First-principles data

H_i defect in amorphous In-Sn-Zn oxide, cation ratio In:Sn:Zn = 1:1:1, mean over sites by DD-PBE0 + transition-state theory with r²SCAN prefactors (remark: a learned potential made the glass; not checked against measurements; leaves out hops that are too fast for the theory, which lowers the mean) => log10 of the proton hop rate (s⁻¹) to another O, lowest-barrier hop, charge state +1, 100 °C 4.2, log10 of the proton hop rate (s⁻¹) to another O, lowest-barrier hop, charge state +1, 250 °C 6.7, log10 of the proton hop rate (s⁻¹) to another O, lowest-barrier hop, charge state +1, 400 °C 8.2
interstitial hydrogen in amorphous indium scandium oxide (In:Sc = 5:1), mean over sites by HSE06 (relaxed in HSE06) + transition-state theory with r²SCAN prefactors (remark: a learned potential made the glass; not checked against measurements; in r2SCAN it would probably ionise first at some sites) => log10(k/s⁻¹) of the lowest-barrier metal-to-metal H hop at 100 °C, q = -1 2.5, log10(k/s⁻¹) of the lowest-barrier metal-to-metal H hop at 250 °C, q = -1 5.5, log10(k/s⁻¹) of the lowest-barrier metal-to-metal H hop at 400 °C, q = -1 7.2
F_i defect in amorphous In-Ga-Zn oxide, cation ratio In:Ga:Zn = 2:1:3, mean over sites by HSE06 + transition-state theory with r²SCAN prefactors (remark: a learned potential made the glass; not checked against measurements; a lower hop is often missed; one hop doesn't show how mobile it is) => lg of the lowest-barrier F migration-hop rate in s⁻¹, charge -1, at 100 °C 0.3, lg of the lowest-barrier F migration-hop rate in s⁻¹, charge -1, at 250 °C 3.9, lg of the lowest-barrier F migration-hop rate in s⁻¹, charge -1, at 400 °C 6.0